{"formula": "one Cr atom on a free-standing 1H-MoSe2 sheet missing one complete MoSe_6 trigonal prism", "case": "at the transition state for passing through", "xc": "r2SCAN+rVV10", "minimum Cr–Se separation [Å]": 2.91}